DFT results

PET-OMat-S (machine-learned potential) run on Br5FeRb2 (space group #107) (remark: not the ground state) finished: bulk elastic modulus = 9 GPa
MACE-MPA-0 (machine-learned potential) run on Co5Fe3 (space group #65) finished: bulk elastic modulus = 204 GPa
MACE-MPA-0 (machine-learned potential) run on GaHfMn (space group #107) (remark: doubtful: it relaxed to a cell whose proportions differ from the given one's by over 8%) finished: bulk elastic modulus = 79 GPa
HSE run on BiCsGeI6 (space group #149) finished: bulk elastic modulus = 9 GPa
GGA-PBEsol run on CdNRhSr2 (space group #123) finished: bulk elastic modulus = 68 GPa
PET-MAD-S 1.6 (machine-learned potential) run on Br2H4K3Rb3 (space group #5) finished: bulk elastic modulus = 13 GPa
MACE-MPA-0 (machine-learned potential) run on La2YO2 (space group I4/mmm) finished: bulk elastic modulus = 33 GPa
HSE run on Rb4Sb4TiZr (space group #23) finished: bulk elastic modulus = 17 GPa
PET-OMat-S (machine-learned potential) run on Nb3Pt4Si4V (space group #6) finished: bulk elastic modulus = 208 GPa
r²SCAN run on GaNi2Ru (space group #123) (remark: doubtful) finished: bulk elastic modulus = 201 GPa
PET-OMat-S (machine-learned potential) run on SrLa2Ag3Au3 (space group P-62m) finished: bulk elastic modulus = 56 GPa
PET-OMat-S (machine-learned potential) run on PtRuY (space group #74) finished: bulk elastic modulus = 155 GPa
PET-MAD-S 1.6 (machine-learned potential) run on AuZn2Pd (space group P4/mmm) (remark: doubtful: it relaxed to a cell whose proportions differ from the given one's by over 8%) finished: bulk elastic modulus = 122 GPa
PET-OMat-S (machine-learned potential) run on Ru5Pd2Si2Ge2 (space group P3m1) finished: bulk elastic modulus = 179 GPa
HSE run on Au2LaLi2 (space group #139) finished: bulk elastic modulus = 49 GPa
r²SCAN run on KLaO6Zr2 (space group #123) finished: bulk elastic modulus = 169 GPa
PET-OMat-S (machine-learned potential) run on AgMgSc2 (space group #63) finished: bulk elastic modulus = 60 GPa
MACE-MPA-0 (machine-learned potential) run on rock-salt hafnium nitride finished: bulk elastic modulus = 283 GPa [observed: bulk modulus = 306 GPa (rock salt)]
r²SCAN run on CsGd4O8Rb3 (space group #166) finished: bulk elastic modulus = 83 GPa
PET-OMat-S (machine-learned potential) run on Br3Zn (space group #5), on the lattice of CdBr3 (remark: doubtful: it relaxed to a cell whose proportions differ from the given one's by over 8%) finished: bulk elastic modulus = 2 GPa
MACE-MPA-0 (machine-learned potential) run on Ag4Ca2Ge3Sc (space group #115) finished: bulk elastic modulus = 57 GPa
GGA-PBEsol run on GdHO (space group #166) finished: bulk elastic modulus = 111 GPa
GGA-PBEsol run on CoCuSn6 (space group #148) finished: bulk elastic modulus = 69 GPa
r²SCAN run on Au3Cu2 (space group #166) finished: bulk elastic modulus = 149 GPa
GGA-PBEsol run on Ba3CrO9Ta2 (space group #164) finished: bulk elastic modulus = 177 GPa
PET-OMat-S (machine-learned potential) run on AlC2InV4 (space group #187) finished: bulk elastic modulus = 151 GPa
MEAM (force field) run on CoMn5 (space group #189) finished: bulk elastic modulus = 148 GPa
GGA-PBEsol run on AlGd2Rh3 (space group #166) finished: bulk elastic modulus = 139 GPa
HSE run on TiW2Al2 (space group P4/mbm) finished: bulk elastic modulus = 199 GPa
GGA-PBEsol run on BeMnO2 (space group I-42d) (remark: not the ground state) finished: bulk elastic modulus = 166 GPa
GGA-PBEsol run on Co8Ga4Mn3Ti (space group #221) finished: bulk elastic modulus = 214 GPa
r²SCAN run on K2InH5 (space group P4/mmm) finished: bulk elastic modulus = 18 GPa